First-principles data

Compound  Space group  System  Functional  Result
tetragonal Hf2In5  P4/mbm  (100) facet, 10.2 Å film  r²SCAN  near-Fermi-level density of states (DOS, window half-width ≈ 0.2 eV) 0.649 states/eV per atom
TiPdZn2  F-43m  -  optB88-vdW  near-Fermi-level density of states (DOS, window half-width ≈ 0.2 eV) 0.517 states/eV per atom; average Fermi velocity 3.120 10⁵ m/s